First-principles data

We ran PBE+D3(BJ) on In<sub>2</sub>AlGaN<sub>4</sub> (No. 156) (remark: doubtful: it includes the strain energy of another functional's geometry) and found that its mixing enthalpy with respect to P3m1 InGaN<sub>2</sub> and P3m1 InAlN<sub>2</sub> is 2.569 meV per atom.